Calculated properties

Q: What does r2SCAN+rVV10 give for a film of orthorhombic CaTi₂O₄ (010) on monoclinic SrBiO₃ (011)?
A: The minimum interfacial distance is 1.86 angstrom and the interface dipole (ID) is -0.40 eV.

Task: estimate the r2SCAN+rVV10 result for Ru(0001) on PdSi(011) (MnP structure).
Answer: equilibrium interface separation deq 1.76 angstrom